Compound  Symmetry  Case  Theory  Remark  Result
Ti3B4  Immm  -  r²SCAN + Boltzmann transport  this method missed its lab check  phonon-limited resistivity at 673 K (along a) 24.2 μΩ cm; phonon-limited resistivity at 673 K (along b) 49.8 μΩ cm; phonon-limited resistivity at 673 K (along c) 53.4 μΩ cm; phonon-limited resistivity at 673 K (averaged over directions) 37.5 μΩ cm
CuS2  Pnnm  -  RPBE + Boltzmann transport  the same calculation in r2SCAN missed its lab check  phonon-limited resistivity at 673 K (along a) 52.9 μΩ cm; phonon-limited resistivity at 673 K (along b) 82.2 μΩ cm; phonon-limited resistivity at 673 K (along c) 73.9 μΩ cm; phonon-limited resistivity at 673 K (averaged over directions) 67.2 μΩ cm
YCu2Si2  I4/mmm  -  RPBE + Boltzmann transport  the same calculation in r2SCAN missed its lab check  phonon-limited resistivity at 673 K (along a) 25.7 μΩ cm; phonon-limited resistivity at 673 K (along c) 25.8 μΩ cm; phonon-limited resistivity at 673 K (averaged over directions) 25.7 μΩ cm
Ti2AlC MAX phase  P63/mmc  -  RPBE + Boltzmann transport  the same calculation in r2SCAN missed its lab check  phonon-limited resistivity at 673 K (along a) 25.2 μΩ cm; phonon-limited resistivity at 673 K (along c) 98.2 μΩ cm; phonon-limited resistivity at 673 K (averaged over directions) 33.5 μΩ cm
FeB-type hafnium monosilicide  -  -  r²SCAN + Boltzmann transport  this method missed its lab check  phonon-limited resistivity at 673 K (along a) 46.4 μΩ cm; phonon-limited resistivity at 673 K (along b) 42.9 μΩ cm; phonon-limited resistivity at 673 K (along c) 45.5 μΩ cm; phonon-limited resistivity at 673 K (averaged over directions) 44.9 μΩ cm
hcp ruthenium metal  -  -  RPBE + Boltzmann transport  -  phonon-limited resistivity at 673 K (along a) 18.5 μΩ cm; phonon-limited resistivity at 673 K (along c) 14.2 μΩ cm; phonon-limited resistivity at 673 K (averaged over directions) 16.8 μΩ cm
Ni₃Sn  Pmmn  a < b setting  RPBE + Boltzmann transport  the same calculation in r2SCAN missed its lab check  phonon-limited resistivity at 673 K (along a) 18.8 μΩ cm; phonon-limited resistivity at 673 K (along b) 26.3 μΩ cm; phonon-limited resistivity at 673 K (along c) 20.9 μΩ cm; phonon-limited resistivity at 673 K (averaged over directions) 21.6 μΩ cm
CaAg  Cmcm  -  RPBE + Boltzmann transport  the same calculation in r2SCAN missed its lab check  phonon-limited resistivity at 673 K (along a) 31.4 μΩ cm; phonon-limited resistivity at 673 K (along b) 26.1 μΩ cm; phonon-limited resistivity at 673 K (along c) 15.1 μΩ cm; phonon-limited resistivity at 673 K (averaged over directions) 22.0 μΩ cm
NbRh3  P63/mmc  -  r²SCAN + SOC + Boltzmann transport  the same calculation in r2SCAN missed its lab check  phonon-limited resistivity at 673 K (along a) 28.2 μΩ cm; phonon-limited resistivity at 673 K (along c) 26.5 μΩ cm; phonon-limited resistivity at 673 K (averaged over directions) 27.6 μΩ cm
LiIr  P6̄m2  -  r²SCAN + SOC + Boltzmann transport  the same calculation in r2SCAN missed its lab check  phonon-limited resistivity at 673 K (along a) 21.2 μΩ cm; phonon-limited resistivity at 673 K (along c) 2390 μΩ cm; phonon-limited resistivity at 673 K (averaged over directions) 31.7 μΩ cm
WAlB  Cmcm  -  r²SCAN + Boltzmann transport  this method missed its lab check  phonon-limited resistivity at 673 K (along a) 29.8 μΩ cm; phonon-limited resistivity at 673 K (along b) 145 μΩ cm; phonon-limited resistivity at 673 K (along c) 51.3 μΩ cm; phonon-limited resistivity at 673 K (averaged over directions) 50.1 μΩ cm
SrCu₂Ga  R3̄m  -  r²SCAN + Boltzmann transport  this method missed its lab check  phonon-limited resistivity at 673 K (along a) 21.9 μΩ cm; phonon-limited resistivity at 673 K (along c) 202 μΩ cm; phonon-limited resistivity at 673 K (averaged over directions) 31.1 μΩ cm
AuAl  P2₁/m  -  RPBE + Boltzmann transport  the same calculation in r2SCAN missed its lab check  phonon-limited resistivity at 673 K (xx, along a) 44.3 μΩ cm; phonon-limited resistivity at 673 K (yy, along b) 34.6 μΩ cm; phonon-limited resistivity at 673 K (zz) 19.3 μΩ cm; phonon-limited resistivity at 673 K (xz) 2.09 μΩ cm; phonon-limited resistivity at 673 K (averaged over directions) 29.0 μΩ cm
SrPt₃Al₂  P6/mmm  -  RPBE + Boltzmann transport  the same calculation in r2SCAN missed its lab check; the lattice has imaginary phonons at 295 K in one or more functionals  phonon-limited resistivity at 673 K (along a) 67.2 μΩ cm; phonon-limited resistivity at 673 K (along c) 13.2 μΩ cm; phonon-limited resistivity at 673 K (averaged over directions) 28.4 μΩ cm
hexagonal molybdenum phosphide  -  -  r²SCAN + SOC + Boltzmann transport  the same calculation in r2SCAN missed its lab check  phonon-limited resistivity at 673 K (along a) 31.3 μΩ cm; phonon-limited resistivity at 673 K (along c) 23.7 μΩ cm; phonon-limited resistivity at 673 K (averaged over directions) 28.3 μΩ cm
CaNi₂P₂  I4/mmm  -  PBEsol + Boltzmann transport  the same calculation in r2SCAN missed its lab check  phonon-limited resistivity at 673 K (along a) 40.2 μΩ cm; phonon-limited resistivity at 673 K (along c) 20.7 μΩ cm; phonon-limited resistivity at 673 K (averaged over directions) 30.6 μΩ cm
Os₂Al₃  I4/mmm  -  r²SCAN + Boltzmann transport  this method missed its lab check  phonon-limited resistivity at 673 K (along a) 24.5 μΩ cm; phonon-limited resistivity at 673 K (along c) 102 μΩ cm; phonon-limited resistivity at 673 K (averaged over directions) 32.8 μΩ cm
RuSb  Pnma  -  r²SCAN + Boltzmann transport  this method missed its lab check; the mean free path is too short for Boltzmann transport to be reliable  phonon-limited resistivity at 673 K (along a) 212 μΩ cm; phonon-limited resistivity at 673 K (along b) 76.2 μΩ cm; phonon-limited resistivity at 673 K (along c) 151 μΩ cm; phonon-limited resistivity at 673 K (averaged over directions) 123 μΩ cm
B19 MoPt  -  -  r²SCAN + Boltzmann transport  this method missed its lab check  phonon-limited resistivity at 673 K (along a) 37.1 μΩ cm; phonon-limited resistivity at 673 K (along b) 32.1 μΩ cm; phonon-limited resistivity at 673 K (along c) 69.3 μΩ cm; phonon-limited resistivity at 673 K (averaged over directions) 41.3 μΩ cm
Pd₂B  Pnnm  -  RPBE + Boltzmann transport  the same calculation in r2SCAN missed its lab check  phonon-limited resistivity at 673 K (along a) 25.5 μΩ cm; phonon-limited resistivity at 673 K (along b) 19.1 μΩ cm; phonon-limited resistivity at 673 K (along c) 55.5 μΩ cm; phonon-limited resistivity at 673 K (averaged over directions) 27.4 μΩ cm
YNi₂Ge₂  I4/mmm  -  r²SCAN + SOC + Boltzmann transport  the same calculation in r2SCAN missed its lab check  phonon-limited resistivity at 673 K (along a) 66.8 μΩ cm; phonon-limited resistivity at 673 K (along c) 35.2 μΩ cm; phonon-limited resistivity at 673 K (averaged over directions) 51.4 μΩ cm